Simulation summary

According to RPBE ΔSCF on r2SCAN+rVV10 geometries, a C atom (in C2H6N; bonded to 3 H and N; one of 2 alike) of the adsorbed product of the step Ti(NMe2)4 → Ti(NMe2)3* + NMe2* on clean (111) surface of platinum (surface coverage 0.94 nm⁻²) (remark: its lab check passed, but had no case like this; the program warned about the relaxation's electronic state; the product may have lower forms) has a C 1s binding energy (referenced to the Fermi level, calibrated to one measured line) of 285.00 eV.

At the r2SCAN ΔSCF on r2SCAN+rVV10 geometries level, a C atom (in C2H3O2; bonded to 2 O and C) of the adsorbed product of the step OH* + AcOH → OAc* + H2O on rutile SnO2(110) bearing terminal and bridging OH at 4.7 and 4.7 nm⁻² respectively (surface coverage 0.78 nm⁻²) (remark: its lab check passed, but had no case like this; the product may have lower forms) shows a C 1s core-level binding energy (CLBE, from the surface's pre-adsorption vacuum level, aligned to one measured peak) of 293.97 eV.

According to r2SCAN ΔSCF on r2SCAN+rVV10 geometries, a C atom (bonded to H and 2 C; one of 5 alike) of intact adsorbed aniline on hydroxylated monoclinic HfO2(-111) slab carrying 2.3 terminal OH groups, 2.3 bridging OH groups and 2.3 H2O molecules per square nanometer of surface (surface coverage 0.76 nm⁻²) (remark: its lab check passed, but had no case like this) has a C 1s core-level binding energy (CLBE, from the surface's pre-adsorption vacuum level, aligned to one measured peak) of 289.85 eV.

According to PBEsol ΔSCF on r2SCAN+rVV10 geometries, a C atom (bonded to O and 2 C; one of 2 alike) of intact adsorbed Ru(acac)3 on clean (110) surface of molybdenum (surface coverage 0.65 nm⁻²) (remark: its lab check passed, but had no case like this; partly dissociated, with a bond stretched by over 18%; at best metastable, as a reacted form is lower; a charge-transfer final state, so the main line may lie higher) has a C 1s binding energy (referenced to the Fermi level, calibrated to one measured line) of 285.99 eV.

At the HSE06 ΔSCF on r2SCAN+rVV10 geometries level, a C atom (in a molecule with no bond to the surface; bonded to 3 H and C; one of 3 alike) of intact adsorbed tBuNH2 on amorphous SiO2 with 4.1 OH groups/nm² (surface coverage 0.69 nm⁻²) (remark: its lab check passed, but had no case like this; one small patch, and a learned potential made the glass; the surface is metastable, as it has a lower form; at best metastable, as a reacted form is lower) shows a C 1s core-level binding energy (CLBE, from the surface's pre-adsorption vacuum level, aligned to one measured peak) of 290.05 eV.

According to PBEsol ΔSCF on r2SCAN+rVV10 geometries, a C atom (bonded to 3 H and Si; one of 3 alike) of intact adsorbed SiMe3(OMe) on distorted cubic TaN(100) without adsorbates (surface coverage 0.65 nm⁻²) (remark: its lab check passed, but had no case like this; the thin slab distorts; the surface is metastable, as it has a lower form; the slab is probably too thin, so it may be 0.4 eV off; at best metastable, as a reacted form is lower; a charge-transfer final state, so the main line may lie higher) has a C 1s binding energy (referenced to the Fermi level, calibrated to one measured line) of 286.00 eV.

According to r2SCAN ΔSCF on r2SCAN+rVV10 geometries, a C atom (in C5H16NSi2; bonded to 3 H and Si; one of 5 alike) of reacted SiMe3(NHSiMe3) (split into C5H16NSi2 (on N and Si) and CH3 (on Si)) on bare β-Si3N4 (0001) surface (surface coverage 0.67 nm⁻²) (remark: its lab check passed, but had no case like this; the surface is metastable, as it has a lower form; other products may be lower) has a C 1s core-level binding energy (CLBE, from the surface's pre-adsorption vacuum level, aligned to one measured peak) of 289.94 eV.

According to r2SCAN ΔSCF on r2SCAN+rVV10 geometries, a C atom (bonded to 2 H and C, and to 3 Cu of the surface) of intact adsorbed C2H5 on bare Cu(111) (coverage 1.14 per nm²) has a C 1s binding energy (referenced to the Fermi level, calibrated to one measured line) of 283.67 eV.

According to RPBE ΔSCF on r2SCAN+rVV10 geometries, a C atom (in C8H21HfO4; bonded to 3 H and C; C-C 1.51 Å) of reacted Hf(OEt)4 (turned into C8H21HfO4 (with H from the slab, on Ru)) on Ru(0001) with 1 ML of H in fcc sites (surface coverage 0.63 nm⁻²) (remark: its lab check passed, but had no case like this; other products may be lower; the hole is probably overscreened in this small cell) has a C 1s binding energy (referenced to the Fermi level, calibrated to one measured line) of 285.48 eV.

According to r2SCAN ΔSCF on r2SCAN+rVV10 geometries, a C atom (in C9H21O3Ti; bonded to 3 H and C; one of 6 alike) of the adsorbed product of the step Si-H* + Ti(OiPr)4 → Si-Ti(OiPr)3* + iPrOH on Si0.5Ge0.5(100)-(2×1) slab whose dimer atoms each carry one H (surface coverage 0.82 nm⁻²) (remark: its lab check passed, but had no case like this; one random arrangement of the alloy; the product may have lower forms) has a C 1s core-level binding energy (CLBE, from the surface's pre-adsorption vacuum level, aligned to one measured peak) of 289.85 eV.

According to PBEsol ΔSCF on r2SCAN+rVV10 geometries, a C atom (in CO; bonded to O, and to 3 Ti of the surface) of the adsorbed product of the step CoCp(CO)2 → Co(C5H5)(CO)* + CO* on clean (0001) surface of titanium (surface coverage 0.84 nm⁻²) (remark: its lab check passed, but had no case like this; the product may have lower forms) has a C 1s binding energy (referenced to the Fermi level, calibrated to one measured line) of 283.89 eV.

At the HSE06 ΔSCF on r2SCAN+rVV10 geometries level, a C atom (bonded to O and 2 C, and to O of the surface) of intact adsorbed acetylacetone (enol) on hydroxyl-terminated wurtzite ZnO(0001) with bridging OH at a surface density of 5.6 nm⁻² (surface coverage 0.92 nm⁻²) (remark: the slab has an unscreened polarization field; the slab's own field lowers the top's lines by roughly 0.2 eV against the substrate's; at best metastable, as a reacted form is lower; a bond of the surface opens) shows a C 1s core-level binding energy (CLBE, from the surface's pre-adsorption vacuum level, aligned to one measured peak) of 291.14 eV.

At the r2SCAN ΔSCF on r2SCAN+rVV10 geometries level, a C atom (in CH3O3S; bonded to 3 H and S) of reacted MeSO3H (split into CH3O3S (on Ti) and H (on O)) on hydroxylated anatase TiO2(001) slab with 4.7 terminally bound OH per nm² of surface (surface coverage 0.78 nm⁻²) (remark: its lab check passed, but had no case like this; the real surface's full reconstruction is left out; other products may be lower) shows a C 1s core-level binding energy (CLBE, from the surface's pre-adsorption vacuum level, aligned to one measured peak) of 291.62 eV.

According to RPBE ΔSCF on r2SCAN+rVV10 geometries, a C atom (in C7H9; bonded to H and 2 C, and to Ir of the surface; C-C 1.49 to 1.50 Å, C-surface Ir 2.12 Å) of the adsorbed product of the step Ru(EtCp)2 → Ru(EtCp)* + EtCp* on clean (111) surface of iridium (surface coverage 0.98 nm⁻²) (remark: its lab check passed, but had no case like this; the product may have lower forms) has a C 1s binding energy (referenced to the Fermi level, calibrated to one measured line) of 283.93 eV.

According to HSE06 ΔSCF on r2SCAN+rVV10 geometries, a C atom (in C7H9Mn; bonded to 2 H and 2 C) of the adsorbed product of the step Si-H* + Mn(EtCp)2 → Si-Mn(EtCp)* + EtCpH on Si(100)-(2×1), with one H on each dimer atom (coverage 0.85 per nm²) (remark: its lab check passed, but had no case like this; the product may have lower forms) has a C 1s core-level binding energy (CLBE, from the surface's pre-adsorption vacuum level, aligned to one measured peak) of 290.03 eV.

At the RPBE ΔSCF on r2SCAN+rVV10 geometries level, a C atom (bonded to 2 H and C, and to 2 W of the surface) of intact adsorbed C2H4 on bare W(110) (coverage 0.88 per nm²) (remark: its lab check passed, but had no case like this) shows a C 1s binding energy (referenced to the Fermi level, calibrated to one measured line) of 284.16 eV.

According to HSE06 ΔSCF on r2SCAN+rVV10 geometries, a C atom (bonded to 2 C and O) of intact adsorbed hexafluoroacetylacetone (enol) on clean Ge(100)-p(2×2) surface with asymmetric dimers (surface coverage 0.78 nm⁻²) (remark: its lab check passed, but had no case like this; less sure, as electrons probably drifted into a level that the hole pulls down) has a C 1s core-level binding energy (CLBE, from the surface's pre-adsorption vacuum level, aligned to one measured peak) of 291.00 eV.

According to r2SCAN ΔSCF on r2SCAN+rVV10 geometries, a C atom (bonded to H, 2 C and Hf; one of 8 alike) of intact adsorbed Hf(MeCp)2Me(OMe) on hydroxylated monoclinic ZrO2(-111), with 4.5 bridging OH per nm² (coverage 0.75 per nm²) (remark: its lab check passed, but had no case like this) has a C 1s core-level binding energy (CLBE, from the surface's pre-adsorption vacuum level, aligned to one measured peak) of 289.13 eV.

At the PBEsol ΔSCF on r2SCAN+rVV10 geometries level, a C atom (bonded to O and Mo; one of 4 alike) of intact adsorbed Mo(CO)6 on adsorbate-free hexagonal La2O3(0001) (surface coverage 0.83 nm⁻²) (remark: its lab check passed, but had no case like this; a bond of the surface opens; a little less sure, as it converged slowly) shows a C 1s core-level binding energy (CLBE, from the surface's pre-adsorption vacuum level, aligned to one measured peak) of 291.06 eV.

At the PBEsol ΔSCF on r2SCAN+rVV10 geometries level, a C atom (bonded to 3 H and C) of intact adsorbed EtOH on AlN(0001) with a 3:4 ratio of adsorbed F to top-layer Al (surface coverage 1.00 nm⁻²) (remark: its lab check passed, but had no case like this; the slab has an unscreened polarization field; the slab's own field lowers the top's lines by roughly 0.55 eV against the substrate's; a bond of the surface opens) shows a C 1s core-level binding energy (CLBE, from the surface's pre-adsorption vacuum level, aligned to one measured peak) of 290.70 eV.

According to HSE06 ΔSCF on r2SCAN+rVV10 geometries, a C atom (bonded to H, 2 C and Co; one of 5 alike) of intact adsorbed CoCp(CO)2 on bare GaAs(110) (coverage 0.74 per nm²) (remark: its lab check passed, but had no case like this; less sure, as electrons probably drifted into a level that the hole pulls down) has a C 1s core-level binding energy (CLBE, from the surface's pre-adsorption vacuum level, aligned to one measured peak) of 290.57 eV.

At the HSE06 ΔSCF on r2SCAN+rVV10 geometries level, a C atom (bonded to 3 H and C) of intact adsorbed BuPO3H2 on amorphous Al2O3 with 7.2 OH groups/nm² (surface coverage 0.45 nm⁻²) (remark: its lab check passed, but had no case like this; one small patch, and a learned potential made the glass; the surface is metastable, as it has a lower form) shows a C 1s core-level binding energy (CLBE, from the surface's pre-adsorption vacuum level, aligned to one measured peak) of 289.88 eV.

At the PBEsol ΔSCF on r2SCAN+rVV10 geometries level, a C atom (bonded to 2 O and C, and to Ta of the surface) of intact adsorbed acetic acid on bare Ta(110) (coverage 0.81 per nm²) (remark: at best metastable, as a reacted form is lower) shows a C 1s binding energy (referenced to the Fermi level, calibrated to one measured line) of 287.21 eV.

At the PBEsol ΔSCF on r2SCAN+rVV10 geometries level, a C atom (in CH3; bonded to 3 H, and to Al of the surface; one of 2 alike) of the adsorbed product of the step AlMe2* → AlMe* + Me* (earlier: AlMe3 monomer dissociates at its bond to Me) on clean (111) surface of aluminum (surface coverage 0.91 nm⁻²) (remark: its lab check passed, but had no case like this; the product may have lower forms) shows a C 1s binding energy (referenced to the Fermi level, calibrated to one measured line) of 283.23 eV.